DFT results

Co2Si (Pnma), dilute Ba solute by r²SCAN (remark: it replaces Si) → solution energy E_sol at solute saturation 6.92 eV, volume change ΔV 16.9 Å³ per solute atom
CsCl-type ScAl, dilute Si solute by r²SCAN (remark: it replaces Al) → solution energy E_sol at solute saturation 1.10 eV, volume change ΔV -2.8 Å³ per solute atom
CoGa3 (No. 136), dilute Sn solute by r²SCAN (remark: it replaces Ga) → solution energy E_sol at solute saturation 0.60 eV, volume change ΔV 4.3 Å³ per solute atom
B1 tantalum carbide, dilute Ru solute by r²SCAN (remark: it replaces Ta) → solution energy E_sol at solute saturation 2.10 eV, volume change ΔV -1.5 Å³ per solute atom
AlTi7N8 (No. 225), dilute P solute by r²SCAN (remark: it replaces N) → solution energy E_sol at solute saturation 2.77 eV, volume change ΔV 11.9 Å³ per solute atom
NiAs-type palladium monotelluride, dilute Sn solute by r²SCAN (remark: it replaces Te) → solution energy E_sol at solute saturation -0.02 eV, volume change ΔV -2.6 Å³ per solute atom
theta-copper dialuminide, dilute Rh solute by r²SCAN (remark: it replaces Cu) → solution energy E_sol at solute saturation 0.95 eV, volume change ΔV 3.3 Å³ per solute atom, strongest impurity–vacancy binding energy (vacancy on a neighbouring site) 0.07 eV
nickel digermanide (NiGe2) (No. 64), dilute P solute by r²SCAN (remark: it replaces Ge) → solution energy E_sol at solute saturation 0.64 eV, volume change ΔV -1.7 Å³ per solute atom
ScB9N (No. 166), dilute Cu solute by r²SCAN (remark: it replaces Sc) → solution energy E_sol at solute saturation 0.06 eV, volume change ΔV -0.2 Å³ per solute atom
YAg2Si2 (I4/mmm), dilute Pd solute by r²SCAN (remark: it replaces Ag) → solution energy E_sol at solute saturation 0.14 eV, volume change ΔV -4.2 Å³ per solute atom
TaPd (P4/nmm), dilute Ba solute by r²SCAN (remark: it replaces Ta) → solution energy E_sol at solute saturation 4.52 eV, volume change ΔV 13.3 Å³ per solute atom
tungsten digermanide (WGe2) (No. 62), dilute Sb solute by r²SCAN (remark: it replaces Ge) → solution energy E_sol at solute saturation 0.79 eV, volume change ΔV 7.0 Å³ per solute atom
AlB2-type MgB2 (P6/mmm), dilute Ir solute by r²SCAN (remark: it replaces Mg) → solution energy E_sol at solute saturation 0.87 eV, volume change ΔV -6.0 Å³ per solute atom
MnP-type NiSi (Pnma), dilute Al solute by r²SCAN (remark: it replaces Si) → solution energy E_sol at solute saturation 0.26 eV, volume change ΔV 1.4 Å³ per solute atom
tetragonal tungsten disilicide, dilute Sb solute by r²SCAN (remark: it replaces Si) → solution energy E_sol at solute saturation 2.30 eV, volume change ΔV 9.4 Å³ per solute atom
distrontium rhodate (Sr2RhO4) (No. 139), dilute Fe solute by r²SCAN (remark: it replaces Rh) → solution energy E_sol at solute saturation -0.07 eV, volume change ΔV -1.7 Å³ per solute atom, solute magnetic moment 3.6 μB
palladium ditelluride (PdTe2) (No. 164), dilute Ca solute by r2SCAN+rVV10 (remark: it replaces Te) → solution energy E_sol at solute saturation 1.45 eV, volume change ΔV 3.8 Å³ per solute atom
Ti2AlC MAX phase, dilute Co solute by r²SCAN (remark: it replaces Al) → solution energy E_sol at solute saturation 1.84 eV, volume change ΔV -4.2 Å³ per solute atom, solute magnetic moment 1.9 μB
CsCl-type nickel monoaluminide, dilute Sn solute by r²SCAN (remark: it replaces Al) → solution energy E_sol at solute saturation 0.83 eV, volume change ΔV 7.5 Å³ per solute atom
Pd16S7 (No. 217), dilute Si solute by r²SCAN (remark: it replaces S) → solution energy E_sol at solute saturation 1.23 eV, volume change ΔV 0.8 Å³ per solute atom
CsCl-type ruthenium monosilicide, dilute P solute by r²SCAN (remark: it replaces Si) → solution energy E_sol at solute saturation 1.12 eV, volume change ΔV 0.8 Å³ per solute atom
ordered TiGe0.25Si1.75 (No. 24), dilute Ru solute by r²SCAN (remark: it replaces Ti) → solution energy E_sol at solute saturation 0.56 eV, volume change ΔV -5.7 Å³ per solute atom
B20 cobalt monosilicide (No. 198), dilute La solute by r²SCAN (remark: it replaces Si) → solution energy E_sol at solute saturation 6.38 eV, volume change ΔV 19.6 Å³ per solute atom
Cu2GeTe3 (Imm2), dilute As solute by r2SCAN+rVV10 (remark: it replaces Te) → solution energy E_sol at solute saturation 0.01 eV, volume change ΔV -15.1 Å³ per solute atom